Calculated properties

Compound, Space group, Functional, Remark, Energy above the ground-state hull [meV atom⁻¹], Crystal density [g/cm^3]
Br6 K1 Pr1 Sr1, P-31c, r2SCAN+rVV10, 4f levels left out, 69, 3.60